Calculations on gaseous NbMe4 (name: tetramethylniobium) with binary-encounter-Bethe (BEB) theory on G0W0 levels//ωB97X-D3(BJ) (remark: not checked against measurements) yield an electron-impact total ionization cross section (TICS) at 8 eV of 0.202 Å², an electron-impact total ionization cross section (TICS) at 10 eV of 0.538 Å², an electron-impact total ionization cross section (TICS) at 12 eV of 1.78 Å², an electron-impact total ionization cross section (TICS) at 15 eV of 4.24 Å², an electron-impact total ionization cross section (TICS) at 20 eV of 8.98 Å² and an electron-impact total ionization cross section (TICS) at 30 eV of 15.1 Å². Calculations on gaseous IrCp(NCMe) (name: (acetonitrile)(cyclopentadienyl)iridium) with binary-encounter-Bethe (BEB) theory on G0W0 levels//ωB97X-D3(BJ) (remark: not checked against measurements) yield an electron-impact total ionization cross section (TICS) at 8 eV of 0.0459 Å², an electron-impact total ionization cross section (TICS) at 10 eV of 1.24 Å², an electron-impact total ionization cross section (TICS) at 12 eV of 2.86 Å², an electron-impact total ionization cross section (TICS) at 15 eV of 5.84 Å², an electron-impact total ionization cross section (TICS) at 20 eV of 11.5 Å² and an electron-impact total ionization cross section (TICS) at 30 eV of 19.3 Å². Calculations on gaseous MoCpF (name: (cyclopentadienyl)fluoromolybdenum) with binary-encounter-Bethe (BEB) theory on G0W0 levels//ωB97X-D3(BJ) (remark: not checked against measurements) yield an electron-impact total ionization cross section (TICS) at 8 eV of 0.392 Å², an electron-impact total ionization cross section (TICS) at 10 eV of 1.30 Å², an electron-impact total ionization cross section (TICS) at 12 eV of 2.57 Å², an electron-impact total ionization cross section (TICS) at 15 eV of 4.58 Å², an electron-impact total ionization cross section (TICS) at 20 eV of 8.43 Å² and an electron-impact total ionization cross section (TICS) at 30 eV of 13.9 Å². Calculations on gaseous Mo(allyl)(CO)2 (name: (allyl)dicarbonylmolybdenum) with binary-encounter-Bethe (BEB) theory on G0W0 levels//ωB97X-D3(BJ) (remark: not checked against measurements; a ground state's spin is unsure) yield an electron-impact total ionization cross section (TICS) at 8 eV of 0.249 Å², an electron-impact total ionization cross section (TICS) at 10 eV of 1.37 Å², an electron-impact total ionization cross section (TICS) at 12 eV of 2.66 Å², an electron-impact total ionization cross section (TICS) at 15 eV of 4.77 Å², an electron-impact total ionization cross section (TICS) at 20 eV of 9.20 Å² and an electron-impact total ionization cross section (TICS) at 30 eV of 15.4 Å². Calculations on gaseous SnMe3(NMe2) (name: (dimethylamido)trimethyltin) with binary-encounter-Bethe (BEB) theory on G0W0 levels//ωB97X-D3(BJ) (remark: not checked against measurements) yield an electron-impact total ionization cross section (TICS) at 8 eV of 0.00698 Å², an electron-impact total ionization cross section (TICS) at 10 eV of 0.396 Å², an electron-impact total ionization cross section (TICS) at 12 eV of 1.36 Å², an electron-impact total ionization cross section (TICS) at 15 eV of 3.60 Å², an electron-impact total ionization cross section (TICS) at 20 eV of 9.02 Å² and an electron-impact total ionization cross section (TICS) at 30 eV of 16.5 Å². Calculations on gaseous Hf(NMe2)3 (name: tris(dimethylamido)hafnium) with binary-encounter-Bethe (BEB) theory on G0W0 levels//ωB97X-D3(BJ) (remark: not checked against measurements) yield an electron-impact total ionization cross section (TICS) at 8 eV of 0.878 Å², an electron-impact total ionization cross section (TICS) at 10 eV of 2.36 Å², an electron-impact total ionization cross section (TICS) at 12 eV of 4.06 Å², an electron-impact total ionization cross section (TICS) at 15 eV of 7.24 Å², an electron-impact total ionization cross section (TICS) at 20 eV of 14.1 Å² and an electron-impact total ionization cross section (TICS) at 30 eV of 23.7 Å². Calculations on gaseous Mo(NtBu)Me (name: (tert-butylimido)(methyl)molybdenum) with binary-encounter-Bethe (BEB) theory on G0W0 levels//ωB97X-D3(BJ) (remark: not checked against measurements) yield an electron-impact total ionization cross section (TICS) at 8 eV of 0.0759 Å², an electron-impact total ionization cross section (TICS) at 10 eV of 0.817 Å², an electron-impact total ionization cross section (TICS) at 12 eV of 2.10 Å², an electron-impact total ionization cross section (TICS) at 15 eV of 4.93 Å², an electron-impact total ionization cross section (TICS) at 20 eV of 10.4 Å² and an electron-impact total ionization cross section (TICS) at 30 eV of 17.6 Å². With binary-encounter-Bethe (BEB) theory on G0W0 levels//ωB97X-D3(BJ), we obtain for gaseous Ru(PH3) (name: (phosphine)ruthenium) (remark: not checked against measurements; a species has a lower, rearranged form) an electron-impact total ionization cross section (TICS) at 8 eV of 0.731 Å², an electron-impact total ionization cross section (TICS) at 10 eV of 2.10 Å², an electron-impact total ionization cross section (TICS) at 12 eV of 3.49 Å², an electron-impact total ionization cross section (TICS) at 15 eV of 5.64 Å², an electron-impact total ionization cross section (TICS) at 20 eV of 8.64 Å² and an electron-impact total ionization cross section (TICS) at 30 eV of 12.1 Å².